Relaxed structures from a DFT study of Ag at the Σ3 (112)[1-10] symmetric tilt grain boundary in fcc Rh

They can include metastable forms and reference structures, such as a clean host or a free molecule. Learned potentials proposed many of the starting structures, and made any amorphous part.

A periodic cell (AgRh127), relaxed in r2SCAN with the first 24 atoms held:
128
Lattice="5.3749 6.5829 0 -5.3749 6.5829 0 0 0 25.2378" pbc="T T T"
Rh 0.672 1.58 0.533
Rh -2.016 8.163 0.533
Rh 0.672 8.163 0.533
Rh 3.359 8.163 0.533
Rh -3.359 6.036 1.347
Rh -0.672 6.036 1.347
Rh 2.016 6.036 1.347
Rh 4.703 6.036 1.347
Rh -2.016 3.812 1.971
Rh 0.672 3.812 1.971
Rh -2.016 10.395 1.971
Rh 0.672 10.395 1.971
Rh -4.703 7.104 23.267
Rh -2.016 7.104 23.267
Rh 0.672 7.104 23.267
Rh 3.359 7.104 23.267
Rh -0.672 2.744 23.891
Rh 2.016 2.744 23.891
Rh -0.672 9.327 23.891
Rh 2.016 9.327 23.891
Rh -2.016 4.871 24.705
Rh 0.672 4.871 24.705
Rh 3.359 4.871 24.705
Rh 0.672 11.454 24.705
Rh -0.672 1.646 2.814
Rh -3.36 8.231 2.813
Rh -0.672 8.229 2.813
Rh 2.016 8.231 2.813
Rh -4.705 6.026 3.64
Rh -2.017 6.027 3.646
Rh 0.673 6.027 3.646
Rh 3.36 6.026 3.64
Rh -0.673 3.837 4.331
Rh 2.014 3.838 4.33
Rh -0.673 10.423 4.331
Rh 2.014 10.421 4.33
Rh 0.671 1.654 5.146
Rh -2.015 8.239 5.145
Rh 0.67 8.239 5.145
Rh 3.359 8.237 5.146
Rh -3.358 6.048 5.94
Rh 2.011 6.048 5.94
Rh -0.674 6.052 5.951
Rh 4.701 6.051 5.952
Rh -2.017 3.847 6.659
Rh 0.673 3.848 6.659
Rh -2.013 10.43 6.656
Rh 0.67 10.43 6.656
Rh -0.673 1.655 7.472
Rh -3.361 8.239 7.465
Rh -0.673 8.241 7.469
Rh 2.015 8.239 7.465
Rh -4.695 6.053 8.258
Rh -2.017 6.054 8.273
Rh 0.673 6.053 8.273
Rh 3.35 6.053 8.258
Rh -0.674 3.868 8.962
Rh 2.027 3.875 8.969
Rh -0.674 10.444 8.967
Rh 2.001 10.458 8.969
Rh 0.686 1.696 9.788
Rh -2.018 8.237 9.798
Rh 0.671 8.237 9.798
Rh 3.342 8.278 9.788
Rh -3.321 6.074 10.643
Rh -0.674 6.075 10.646
Rh 1.973 6.073 10.643
Ag 4.701 6.104 10.755
Rh -2.023 3.859 11.257
Rh 0.675 3.859 11.257
Rh -2.039 10.393 11.28
Rh 0.691 10.393 11.28
Rh -0.674 1.822 12.141
Rh -3.376 8.298 12.09
Rh -0.674 8.299 12.091
Rh 2.027 8.298 12.09
Rh -3.367 4.972 13.159
Rh -0.675 4.969 13.16
Rh 2.017 4.972 13.159
Rh -0.675 11.477 13.202
Rh -4.715 7.09 13.951
Rh -2.02 7.099 13.954
Rh 0.672 7.099 13.954
Rh 3.367 7.09 13.951
Rh -0.674 2.745 14.627
Rh 2.008 2.736 14.599
Rh -0.675 9.302 14.627
Rh 2.018 9.319 14.599
Rh -2.019 4.913 15.442
Rh 0.67 4.913 15.443
Rh 3.353 4.908 15.454
Rh 0.673 11.491 15.454
Rh -3.362 7.118 16.258
Rh -0.674 7.12 16.258
Rh 2.014 7.118 16.258
Rh 4.701 7.12 16.262
Rh -2.018 2.725 16.965
Rh 0.671 2.725 16.965
Rh -2.02 9.304 16.969
Rh 0.673 9.305 16.969
Rh -3.36 4.916 17.777
Rh -0.674 4.915 17.775
Rh 2.012 4.916 17.777
Rh -0.674 11.498 17.776
Rh -4.703 7.109 18.573
Rh -2.017 7.109 18.571
Rh 0.671 7.109 18.571
Rh 3.358 7.109 18.573
Rh -0.674 2.73 19.292
Rh 2.013 2.731 19.293
Rh -0.674 9.313 19.292
Rh 2.015 9.313 19.293
Rh -2.016 4.925 20.093
Rh 0.67 4.925 20.093
Rh 3.358 4.925 20.093
Rh 0.671 11.508 20.093
Rh -3.36 7.115 20.902
Rh -0.673 7.115 20.901
Rh 2.014 7.115 20.902
Rh 4.702 7.115 20.903
Rh -2.016 2.72 21.598
Rh 0.671 2.72 21.598
Rh -2.016 9.303 21.598
Rh 0.671 9.303 21.598
Rh -3.359 4.932 22.425
Rh -0.672 4.932 22.425
Rh 2.015 4.932 22.425
Rh -0.672 11.515 22.424

A periodic cell (AgRh127), relaxed in r2SCAN with the first 24 atoms held:
128
Lattice="5.3749 6.5829 0 -5.3749 6.5829 0 0 0 25.2378" pbc="T T T"
Rh 0.672 1.58 0.533
Rh -2.016 8.163 0.533
Rh 0.672 8.163 0.533
Rh 3.359 8.163 0.533
Rh -3.359 6.036 1.347
Rh -0.672 6.036 1.347
Rh 2.016 6.036 1.347
Rh 4.703 6.036 1.347
Rh -2.016 3.812 1.971
Rh 0.672 3.812 1.971
Rh -2.016 10.395 1.971
Rh 0.672 10.395 1.971
Rh -4.703 7.104 23.267
Rh -2.016 7.104 23.267
Rh 0.672 7.104 23.267
Rh 3.359 7.104 23.267
Rh -0.672 2.744 23.891
Rh 2.016 2.744 23.891
Rh -0.672 9.327 23.891
Rh 2.016 9.327 23.891
Rh -2.016 4.871 24.705
Rh 0.672 4.871 24.705
Rh 3.359 4.871 24.705
Rh 0.672 11.454 24.705
Rh -0.672 1.647 2.81
Rh -3.36 8.229 2.813
Rh -0.672 8.23 2.813
Rh 2.016 8.229 2.813
Rh -4.705 6.025 3.64
Rh -2.016 6.024 3.64
Rh 0.672 6.024 3.64
Rh 3.361 6.025 3.64
Rh -0.673 3.835 4.327
Rh 2.015 3.837 4.329
Rh -0.673 10.418 4.33
Rh 2.014 10.42 4.329
Rh 0.673 1.649 5.147
Rh -2.016 8.233 5.141
Rh 0.671 8.233 5.142
Rh 3.358 8.231 5.147
Rh -3.363 6.042 5.945
Rh -0.673 6.044 5.944
Rh 2.016 6.042 5.945
Rh 4.702 6.041 5.947
Rh -2.015 3.841 6.649
Rh 0.671 3.841 6.649
Rh -2.015 10.423 6.657
Rh 0.671 10.423 6.657
Rh -0.673 1.658 7.462
Rh -3.365 8.232 7.458
Rh -0.673 8.236 7.461
Rh 2.019 8.232 7.458
Rh -4.704 6.049 8.276
Rh -2.016 6.048 8.266
Rh 0.672 6.048 8.266
Rh 3.359 6.048 8.276
Rh -0.673 3.858 8.96
Rh 2.011 3.859 8.957
Rh -0.673 10.441 8.973
Rh 2.017 10.442 8.957
Rh 0.667 1.656 9.793
Rh -2.042 8.238 9.765
Rh 0.694 8.237 9.765
Rh 3.36 8.239 9.794
Rh -0.673 6.024 10.574
Rh -3.35 6.079 10.648
Rh 2.003 6.078 10.648
Rh 4.701 6.066 10.644
Rh -2.041 10.458 11.242
Rh 0.694 10.459 11.242
Rh -2.016 3.844 11.269
Rh 0.67 3.844 11.269
Rh -0.674 1.714 12.09
Rh -3.407 8.297 12.087
Ag -0.674 8.3 12.118
Rh 2.059 8.298 12.087
Rh -3.361 4.988 13.158
Rh -0.675 5.006 13.156
Rh 2.011 4.987 13.158
Rh -0.675 11.553 13.157
Rh -4.709 7.112 13.97
Rh -2.053 7.11 14.013
Rh 0.706 7.109 14.013
Rh 3.362 7.112 13.97
Rh -0.674 2.76 14.599
Rh 2.011 2.755 14.593
Rh 2.016 9.338 14.592
Rh -0.674 9.336 14.679
Rh -2.018 4.918 15.445
Rh 0.669 4.917 15.445
Rh 3.356 4.924 15.444
Rh 0.67 11.506 15.444
Rh -3.368 7.13 16.28
Rh -0.674 7.134 16.269
Rh 2.021 7.13 16.28
Rh 4.701 7.133 16.268
Rh -2.016 2.739 16.964
Rh 0.669 2.739 16.965
Rh -2.021 9.321 16.977
Rh 0.674 9.321 16.977
Rh -3.36 4.926 17.779
Rh -0.674 4.925 17.778
Rh 2.013 4.926 17.779
Rh -0.674 11.511 17.776
Rh -4.705 7.118 18.577
Rh -2.017 7.117 18.581
Rh 0.672 7.117 18.581
Rh 3.359 7.118 18.577
Rh -0.674 2.737 19.293
Rh 2.013 2.739 19.293
Rh -0.674 9.322 19.296
Rh 2.015 9.322 19.293
Rh -2.016 4.93 20.095
Rh 0.671 4.93 20.095
Rh 3.36 4.933 20.095
Rh 0.67 11.515 20.095
Rh -3.36 7.12 20.905
Rh -0.672 7.12 20.906
Rh 2.016 7.12 20.906
Rh 4.702 7.12 20.91
Rh -2.015 2.725 21.6
Rh 0.671 2.725 21.6
Rh -2.017 9.308 21.598
Rh 0.672 9.309 21.598
Rh -3.359 4.934 22.425
Rh -0.672 4.935 22.425
Rh 2.015 4.934 22.425
Rh -0.672 11.517 22.426

A periodic cell (AgRh127), relaxed in r2SCAN with the first 24 atoms held:
128
Lattice="5.3749 6.5829 0 -5.3749 6.5829 0 0 0 25.2378" pbc="T T T"
Rh 0.672 1.58 0.533
Rh -2.016 8.163 0.533
Rh 0.672 8.163 0.533
Rh 3.359 8.163 0.533
Rh -3.359 6.036 1.347
Rh -0.672 6.036 1.347
Rh 2.016 6.036 1.347
Rh 4.703 6.036 1.347
Rh -2.016 3.812 1.971
Rh 0.672 3.812 1.971
Rh -2.016 10.395 1.971
Rh 0.672 10.395 1.971
Rh -4.703 7.104 23.267
Rh -2.016 7.104 23.267
Rh 0.672 7.104 23.267
Rh 3.359 7.104 23.267
Rh -0.672 2.744 23.891
Rh 2.016 2.744 23.891
Rh -0.672 9.327 23.891
Rh 2.016 9.327 23.891
Rh -2.016 4.871 24.705
Rh 0.672 4.871 24.705
Rh 3.359 4.871 24.705
Rh 0.672 11.454 24.705
Rh -0.672 1.643 2.815
Rh -3.361 8.225 2.813
Rh -0.672 8.228 2.813
Rh 2.017 8.226 2.812
Rh -4.704 6.021 3.645
Rh -2.016 6.021 3.639
Rh 0.672 6.021 3.639
Rh 3.36 6.021 3.646
Rh -0.673 3.835 4.334
Rh 2.009 3.83 4.327
Rh -0.673 10.415 4.333
Rh 2.019 10.414 4.326
Rh 0.669 1.644 5.149
Rh -2.015 8.226 5.142
Rh 0.67 8.226 5.141
Rh 3.36 8.227 5.149
Rh -0.673 6.029 5.943
Rh -3.361 6.039 5.951
Rh 2.014 6.04 5.951
Rh 4.701 6.029 5.965
Rh -2.041 10.412 6.631
Rh 0.697 10.412 6.631
Rh -2.013 3.834 6.662
Rh 0.669 3.834 6.663
Rh -0.674 8.193 7.449
Rh -0.674 1.64 7.472
Rh -3.349 8.236 7.472
Rh 2.002 8.237 7.472
Rh -2.013 6.036 8.279
Rh 0.669 6.035 8.279
Rh -4.681 6.071 8.275
Rh 3.336 6.07 8.274
Rh -0.674 3.847 8.983
Rh 1.963 3.85 8.982
Ag -0.674 10.427 8.984
Rh 2.063 10.433 8.981
Rh 0.666 1.638 9.813
Rh -2.035 8.187 9.821
Rh 0.686 8.187 9.821
Rh 3.36 8.221 9.813
Rh -3.367 6.046 10.649
Rh 2.02 6.046 10.649
Rh -0.673 6.048 10.657
Rh 4.701 6.077 10.685
Rh -2.018 3.825 11.291
Rh 0.67 3.825 11.292
Rh -2.035 10.415 11.316
Rh 0.687 10.415 11.316
Rh -0.675 1.705 12.098
Rh -3.363 8.279 12.095
Rh -0.674 8.284 12.087
Rh 2.014 8.278 12.095
Rh -3.357 5.002 13.164
Rh -0.675 5.001 13.161
Rh 2.007 5.002 13.164
Rh -0.675 11.584 13.158
Rh -4.707 7.128 13.977
Rh -2.017 7.124 13.973
Rh 0.67 7.125 13.973
Rh 3.36 7.128 13.977
Rh -0.674 2.769 14.595
Rh 2.014 2.769 14.597
Rh -0.674 9.352 14.596
Rh 2.013 9.352 14.597
Rh -2.016 4.936 15.444
Rh 0.668 4.936 15.444
Rh 3.357 4.936 15.443
Rh 0.669 11.518 15.443
Rh -3.361 7.143 16.268
Rh -0.674 7.142 16.269
Rh 2.014 7.143 16.268
Rh 4.701 7.143 16.271
Rh -2.018 2.748 16.96
Rh 0.67 2.748 16.96
Rh -2.017 9.33 16.96
Rh 0.669 9.33 16.96
Rh -3.362 4.935 17.774
Rh -0.674 4.935 17.776
Rh 2.014 4.935 17.774
Rh -0.674 11.518 17.773
Rh -4.704 7.126 18.577
Rh -2.017 7.126 18.577
Rh 0.671 7.126 18.577
Rh 3.358 7.126 18.577
Rh -0.674 2.746 19.288
Rh 2.014 2.746 19.289
Rh -0.673 9.328 19.288
Rh 2.014 9.328 19.289
Rh -2.017 4.936 20.092
Rh 0.671 4.936 20.093
Rh 3.358 4.936 20.092
Rh 0.671 11.519 20.092
Rh -3.36 7.124 20.905
Rh -0.673 7.123 20.905
Rh 2.015 7.124 20.905
Rh 4.702 7.124 20.905
Rh -2.016 2.728 21.596
Rh 0.671 2.729 21.596
Rh -2.016 9.311 21.596
Rh 0.671 9.311 21.596
Rh -3.36 4.936 22.424
Rh -0.672 4.936 22.425
Rh 2.015 4.936 22.424
Rh -0.672 11.518 22.424

A periodic cell (AgRh127), relaxed in r2SCAN with the first 24 atoms held:
128
Lattice="5.3749 6.5829 0 -5.3749 6.5829 0 0 0 25.2378" pbc="T T T"
Rh 0.672 1.58 0.533
Rh -2.016 8.163 0.533
Rh 0.672 8.163 0.533
Rh 3.359 8.163 0.533
Rh -3.359 6.036 1.347
Rh -0.672 6.036 1.347
Rh 2.016 6.036 1.347
Rh 4.703 6.036 1.347
Rh -2.016 3.812 1.971
Rh 0.672 3.812 1.971
Rh -2.016 10.395 1.971
Rh 0.672 10.395 1.971
Rh -4.703 7.104 23.267
Rh -2.016 7.104 23.267
Rh 0.672 7.104 23.267
Rh 3.359 7.104 23.267
Rh -0.672 2.744 23.891
Rh 2.016 2.744 23.891
Rh -0.672 9.327 23.891
Rh 2.016 9.327 23.891
Rh -2.016 4.871 24.705
Rh 0.672 4.871 24.705
Rh 3.359 4.871 24.705
Rh 0.672 11.454 24.705
Rh -0.671 1.644 2.816
Rh -3.359 8.228 2.812
Rh -0.672 8.228 2.812
Rh 2.014 8.227 2.816
Rh -4.705 6.019 3.64
Rh -2.016 6.021 3.641
Rh 0.674 6.019 3.64
Rh 3.359 6.019 3.64
Rh -0.673 3.833 4.33
Rh 2.015 3.833 4.336
Rh -0.675 10.416 4.336
Rh 2.014 10.416 4.33
Rh 0.666 1.645 5.138
Rh -2.016 8.23 5.142
Rh 0.675 8.229 5.138
Rh 3.358 8.231 5.146
Rh -3.361 6.036 5.942
Rh -0.674 6.036 5.942
Rh 2.015 6.037 5.95
Rh 4.7 6.037 5.95
Rh -2.015 3.83 6.663
Rh 0.671 3.836 6.663
Rh -2.016 10.413 6.678
Rh 0.673 10.418 6.664
Rh -3.388 8.225 7.429
Rh -0.646 8.225 7.43
Rh -0.675 1.643 7.465
Rh 2.016 8.226 7.465
Rh -4.69 6.047 8.282
Rh -2.016 5.995 8.252
Rh 0.658 6.048 8.281
Rh 3.359 6.039 8.283
Rh -0.673 3.845 8.982
Rh 1.998 3.881 8.972
Rh 2.014 10.429 8.982
Rh -0.656 10.463 8.972
Rh 0.627 1.634 9.808
Ag -2.018 8.213 9.765
Rh 0.713 8.218 9.808
Rh 3.358 8.222 9.808
Rh -3.388 6.022 10.667
Rh -0.647 6.022 10.665
Rh 2.018 6.049 10.656
Rh 4.697 6.049 10.656
Rh -2.017 3.827 11.282
Rh 0.681 3.816 11.285
Rh -2.017 10.413 11.316
Rh 0.66 10.399 11.286
Rh -0.675 1.696 12.1
Rh -3.38 8.276 12.103
Rh -0.655 8.275 12.103
Rh 2.015 8.279 12.099
Rh -3.361 4.992 13.163
Rh -0.675 4.993 13.163
Rh 2.01 5 13.168
Rh -0.672 11.583 13.168
Rh -4.7 7.124 13.982
Rh -2.017 7.124 13.968
Rh 0.667 7.124 13.982
Rh 3.358 7.122 13.978
Rh -0.673 2.763 14.604
Rh 2.015 2.769 14.606
Rh 2.013 9.346 14.604
Rh -0.674 9.352 14.606
Rh -2.017 4.934 15.442
Rh 0.67 4.936 15.444
Rh 3.358 4.937 15.449
Rh 0.67 11.518 15.443
Rh -3.36 7.143 16.272
Rh -0.673 7.143 16.272
Rh 2.015 7.142 16.273
Rh 4.701 7.142 16.273
Rh -2.017 2.746 16.963
Rh 0.67 2.747 16.965
Rh -2.017 9.329 16.962
Rh 0.672 9.33 16.965
Rh -3.36 4.934 17.775
Rh -0.674 4.934 17.775
Rh 2.014 4.934 17.777
Rh -0.673 11.517 17.777
Rh -4.703 7.125 18.579
Rh -2.016 7.124 18.58
Rh 0.671 7.125 18.579
Rh 3.359 7.125 18.581
Rh -0.673 2.746 19.29
Rh 2.015 2.745 19.29
Rh -0.674 9.328 19.29
Rh 2.014 9.329 19.29
Rh -2.016 4.936 20.095
Rh 0.671 4.936 20.094
Rh 3.359 4.936 20.095
Rh 0.672 11.519 20.094
Rh -3.36 7.124 20.906
Rh -0.672 7.124 20.907
Rh 2.015 7.124 20.906
Rh 4.703 7.124 20.906
Rh -2.016 2.728 21.597
Rh 0.671 2.729 21.598
Rh -2.016 9.311 21.598
Rh 0.672 9.312 21.598
Rh -3.359 4.936 22.425
Rh -0.672 4.936 22.425
Rh 2.016 4.936 22.425
Rh -0.672 11.519 22.425

A periodic cell (AgRh127), relaxed in r2SCAN with the first 24 atoms held:
128
Lattice="5.3749 6.5829 0 -5.3749 6.5829 0 0 0 25.2378" pbc="T T T"
Rh 0.672 1.58 0.533
Rh -2.016 8.163 0.533
Rh 0.672 8.163 0.533
Rh 3.359 8.163 0.533
Rh -3.359 6.036 1.347
Rh -0.672 6.036 1.347
Rh 2.016 6.036 1.347
Rh 4.703 6.036 1.347
Rh -2.016 3.812 1.971
Rh 0.672 3.812 1.971
Rh -2.016 10.395 1.971
Rh 0.672 10.395 1.971
Rh -4.703 7.104 23.267
Rh -2.016 7.104 23.267
Rh 0.672 7.104 23.267
Rh 3.359 7.104 23.267
Rh -0.672 2.744 23.891
Rh 2.016 2.744 23.891
Rh -0.672 9.327 23.891
Rh 2.016 9.327 23.891
Rh -2.016 4.871 24.705
Rh 0.672 4.871 24.705
Rh 3.359 4.871 24.705
Rh 0.672 11.454 24.705
Rh -0.673 1.642 2.814
Rh -3.359 8.224 2.814
Rh -0.672 8.223 2.814
Rh 2.016 8.225 2.814
Rh -4.705 6.013 3.641
Rh -2.016 6.011 3.64
Rh 0.673 6.013 3.641
Rh 3.359 6.01 3.642
Rh -0.671 3.823 4.34
Rh 2.015 3.822 4.335
Rh -0.674 10.405 4.334
Rh 2.012 10.406 4.34
Rh 0.67 1.632 5.145
Rh -2.016 8.217 5.148
Rh 0.673 8.215 5.145
Rh 3.359 8.215 5.144
Rh -3.362 6.023 5.943
Rh -0.672 6.023 5.943
Rh 2.016 6.023 5.952
Rh 4.699 6.023 5.952
Rh -2.016 3.822 6.668
Rh 0.669 3.819 6.661
Rh -2.016 10.402 6.671
Rh 0.674 10.402 6.661
Rh -0.676 1.624 7.465
Rh -3.36 8.207 7.463
Rh -0.674 8.207 7.463
Rh 2.017 8.207 7.465
Rh -4.705 6.019 8.28
Rh -2.016 6.006 8.265
Rh 0.673 6.019 8.28
Rh 3.359 6.009 8.296
Rh -0.675 3.827 8.974
Rh 1.988 3.819 8.957
Rh -0.648 10.402 8.957
Rh 2.016 10.41 8.974
Rh 0.678 1.628 9.804
Rh -2.018 8.161 9.769
Rh 0.662 8.21 9.803
Rh 3.357 8.207 9.803
Rh -3.358 6.03 10.639
Rh -0.676 6.03 10.639
Rh 1.993 6.068 10.634
Rh 4.722 6.068 10.634
Rh -2.017 3.819 11.29
Rh 0.627 3.809 11.292
Ag -2.018 10.393 11.303
Rh 0.712 10.393 11.291
Rh -0.678 1.686 12.096
Rh -3.392 8.227 12.083
Rh -0.644 8.228 12.083
Rh 2.016 8.269 12.096
Rh -3.36 5.028 13.158
Rh -0.677 5.028 13.159
Rh 1.98 5.061 13.172
Rh -0.642 11.644 13.173
Rh 3.357 7.145 13.982
Rh -4.698 7.151 13.997
Rh -2.017 7.155 13.976
Rh 0.664 7.152 13.997
Rh -0.674 2.795 14.589
Rh 2.011 2.792 14.581
Rh -0.672 9.376 14.582
Rh 2.014 9.378 14.59
Rh -2.017 4.959 15.443
Rh 3.357 4.955 15.428
Rh 0.665 4.955 15.45
Rh 0.675 11.538 15.45
Rh -3.358 7.165 16.28
Rh -0.677 7.165 16.28
Rh 2.013 7.164 16.273
Rh 4.701 7.164 16.273
Rh -2.017 2.766 16.958
Rh 0.67 2.765 16.959
Rh 0.67 9.348 16.959
Rh -2.017 9.352 16.954
Rh -3.361 4.952 17.773
Rh -0.673 4.952 17.773
Rh 2.015 4.951 17.772
Rh -0.675 11.534 17.772
Rh -4.705 7.14 18.582
Rh -2.016 7.139 18.584
Rh 0.673 7.14 18.582
Rh 3.358 7.139 18.582
Rh -0.674 2.759 19.287
Rh 2.014 2.759 19.286
Rh -0.674 9.341 19.286
Rh 2.014 9.341 19.287
Rh -2.016 4.946 20.094
Rh 0.671 4.946 20.093
Rh 3.359 4.946 20.091
Rh 0.672 11.529 20.093
Rh -3.36 7.132 20.907
Rh -0.673 7.132 20.907
Rh 2.014 7.132 20.907
Rh 4.703 7.131 20.907
Rh -2.016 2.736 21.595
Rh 0.672 2.736 21.595
Rh -2.016 9.318 21.595
Rh 0.671 9.319 21.596
Rh -3.36 4.939 22.425
Rh -0.671 4.939 22.425
Rh 2.016 4.939 22.424
Rh -0.673 11.522 22.424

A slab (AgRh127), relaxed in r2SCAN with the first 24 atoms held:
128
Lattice="5.3749 6.5829 0 -5.3749 6.5829 0 0 0 36.99" pbc="T T F"
Rh -4.706 7.118 16.522
Rh -2.018 7.118 16.522
Rh 0.669 7.118 16.522
Rh 3.356 7.118 16.522
Rh -0.675 2.756 17.149
Rh 2.013 2.756 17.149
Rh -0.675 9.339 17.149
Rh 2.013 9.339 17.149
Rh -2.019 4.884 17.958
Rh 0.669 4.884 17.958
Rh 3.357 4.884 17.958
Rh 0.669 11.467 17.958
Rh 0.669 1.593 19.028
Rh -2.018 8.175 19.028
Rh 0.669 8.175 19.028
Rh 3.356 8.175 19.028
Rh -3.362 6.047 19.837
Rh -0.675 6.047 19.837
Rh 2.013 6.048 19.837
Rh 4.7 6.047 19.837
Rh -2.019 3.826 20.464
Rh 0.669 3.826 20.464
Rh -2.018 10.409 20.464
Rh 0.669 10.409 20.464
Rh -3.363 5.003 6.497
Rh -0.675 5.003 6.497
Rh 2.012 5.003 6.497
Rh -0.675 11.586 6.497
Rh -4.708 7.145 7.215
Rh -2.021 7.145 7.215
Rh 0.667 7.145 7.215
Rh 3.354 7.145 7.215
Rh -0.676 2.736 7.861
Rh 2.012 2.736 7.86
Rh -0.676 9.319 7.86
Rh 2.012 9.319 7.86
Rh -2.019 4.94 8.714
Rh 0.668 4.94 8.713
Rh 3.356 4.94 8.713
Rh 0.668 11.523 8.713
Rh -3.363 7.163 9.509
Rh -0.676 7.163 9.509
Rh 2.012 7.163 9.509
Rh 4.699 7.163 9.509
Rh -2.019 2.762 10.22
Rh 0.669 2.761 10.22
Rh -2.019 9.344 10.22
Rh 0.669 9.344 10.22
Rh -3.362 4.943 11.012
Rh -0.674 4.943 11.012
Rh 2.013 4.943 11.012
Rh -0.675 11.525 11.011
Rh -4.706 7.135 11.808
Rh -2.019 7.135 11.808
Rh 0.669 7.135 11.808
Rh 3.356 7.135 11.808
Rh -0.674 2.758 12.543
Rh 2.013 2.758 12.543
Rh -0.674 9.34 12.543
Rh 2.013 9.34 12.543
Rh -2.019 4.953 13.348
Rh 0.669 4.953 13.348
Rh 3.356 4.953 13.348
Rh 0.669 11.536 13.348
Rh -3.362 7.14 14.149
Rh -0.675 7.14 14.148
Rh 2.013 7.14 14.148
Rh 4.7 7.14 14.149
Rh -2.018 2.742 14.849
Rh 0.669 2.742 14.849
Rh -2.018 9.325 14.848
Rh 0.669 9.325 14.849
Rh -3.362 4.951 15.678
Rh -0.675 4.951 15.679
Rh 2.013 4.951 15.678
Rh -0.675 11.534 15.678
Rh -0.675 1.66 21.312
Rh -3.362 8.241 21.308
Rh -0.675 8.242 21.308
Rh 2.013 8.241 21.308
Rh -4.707 6.034 22.136
Rh -2.018 6.033 22.136
Rh 0.668 6.033 22.136
Rh 3.357 6.034 22.136
Rh -0.675 3.847 22.837
Rh 2.014 3.848 22.836
Rh -0.675 10.429 22.835
Rh 2.012 10.431 22.837
Rh 0.674 1.66 23.646
Rh -2.015 8.243 23.639
Rh 0.665 8.243 23.639
Rh 3.351 8.243 23.646
Rh -3.364 6.045 24.439
Rh -0.674 6.05 24.444
Rh 2.015 6.045 24.44
Rh 4.701 6.047 24.441
Rh -2.022 3.844 25.173
Rh 0.672 3.844 25.173
Rh -2.016 10.423 25.18
Rh 0.666 10.423 25.18
Rh -0.675 1.659 25.98
Rh -3.362 8.232 25.97
Rh -0.674 8.236 25.984
Rh 2.013 8.232 25.97
Rh -4.709 6.053 26.76
Rh -2.021 6.054 26.76
Rh 0.671 6.054 26.76
Rh 3.359 6.052 26.76
Rh -0.676 3.871 27.466
Rh 2.02 3.869 27.477
Rh -0.676 10.442 27.5
Rh 2.004 10.452 27.477
Rh 0.677 1.655 28.259
Rh -2.014 8.222 28.293
Rh 0.663 8.223 28.293
Rh 3.347 8.238 28.26
Rh -3.361 6.039 29.111
Rh -0.676 6.004 29.075
Rh 2.009 6.039 29.111
Rh 4.698 6.021 29.128
Rh -2.026 3.864 29.763
Rh 0.673 3.863 29.763
Rh -2.037 10.448 29.768
Rh 0.685 10.45 29.768
Rh -0.676 1.729 30.478
Rh -3.451 8.285 30.498
Rh 2.1 8.284 30.499
Ag -0.675 8.2 30.793
